Task: estimate the DFT-PBE result for Al4Ga3BN8 [Pm].
Answer: mass density 4.367 g/cm^3, mean NN distance 1.826 angstrom, unit-cell edge length a 5.371 angstrom, unit-cell edge length b 3.111 angstrom, c-axis length 10.01 angstrom and β (conventional cell) 90.42 degrees

Task: estimate the DFT-r2SCAN result for Nb4W2C3 [C2/m].
Answer: mass density 10.60 g/cm^3, mean NN distance 2.158 angstrom, unit-cell edge length a 16.17 angstrom, unit-cell edge length b 3.100 angstrom, c-axis length 4.846 angstrom and β (conventional cell) 90.16 degrees

Task: estimate the DFT (LDA) result for Li2Zn2AlSb [R3m].
Answer: mass density 4.615 g/cm^3, mean NN distance 2.619 angstrom, unit-cell edge length a 4.351 angstrom, c-axis length 19.32 angstrom and average of the 11 shortest interatomic distances from the Al site 2.788 angstrom

Task: estimate the DFT-PBE result for ordered Mg0.25Hg0.25Zn0.5Te [Cm].
Answer: mass density 5.533 g/cm^3, mean NN distance 2.724 angstrom, unit-cell edge length a 16.66 angstrom, unit-cell edge length b 4.495 angstrom, c-axis length 7.826 angstrom and β (conventional cell) 117.5 degrees

Q: What does DFT-PBE give for HfTaGa4 [Pmmm]?
A: The mass density is 10.11 g/cm^3, the mean NN distance is 2.664 angstrom, the unit-cell edge length a is 2.914 angstrom, the unit-cell edge length b is 4.054 angstrom, the c-axis length is 8.871 angstrom and the average of the 14 shortest interatomic distances from the Ta site is 2.983 angstrom.

Q: What does DFT-PBE give for InAl2Sb3 [P3m1]?
A: The mass density is 4.611 g/cm^3, the mean NN distance is 2.716 angstrom, the unit-cell edge length a is 4.490 angstrom, the c-axis length is 11.02 angstrom and the average of the 4 shortest interatomic distances from the Al site is 2.719 angstrom.

Task: estimate the DFT-PBEsol result for ordered Li2HgSi0.5Ge0.5O4 [Pm].
Answer: mass density 5.920 g/cm^3, mean NN distance 1.830 angstrom, unit-cell edge length a 5.177 angstrom, unit-cell edge length b 6.599 angstrom, c-axis length 5.400 angstrom and β (conventional cell) 90.08 degrees

Task: estimate the DFT-PBE result for Hg3S2Te [I-4m2].
Answer: mass density 7.323 g/cm^3, mean NN distance 2.658 angstrom, unit-cell edge length a 4.409 angstrom, c-axis length 18.51 angstrom and average of the 4 shortest interatomic distances from the Hg site 2.694 angstrom

Task: estimate the rev-vdW-DF2 result for AlBP2 [C2/m].
Answer: mass density 2.834 g/cm^3, mean NN distance 2.003 angstrom, unit-cell edge length a 10.80 angstrom, unit-cell edge length b 3.262 angstrom, c-axis length 7.245 angstrom and β (conventional cell) 113.6 degrees

Task: estimate the PBE+D3(BJ) result for ordered Ga0.25Al0.25In0.5N [Pmm2].
Answer: mass density 6.140 g/cm^3, mean NN distance 2.044 angstrom, unit-cell edge length a 3.562 angstrom, unit-cell edge length b 4.701 angstrom, c-axis length 6.175 angstrom and average of the 3 shortest interatomic distances from the In site 2.058 angstrom

Q: What does DFT-PBEsol give for LiDyPd4 [F-43m] (-1.5% biaxial strain parallel to (001))?
A: The mass density is 9.751 g/cm^3, the mean NN distance is 2.735 angstrom, the minimum first-shell distance around Pd is 2.580 angstrom and the maximum first-shell bond length around palladium is 2.634 angstrom.

Q: What does DFT-PBEsol give for BiSb [F-43m]?
A: The mass density is 6.367 g/cm^3, the mean NN distance is 3.037 angstrom, the unit-cell edge length a is 7.014 angstrom and the shortest Bi–X distance (X any atom) is 3.037 angstrom.
Measurements on BiSb (R-3m) find a density of 8.392 g/cm³ (284.15 K, specific gravity of Bi-Sb alloy).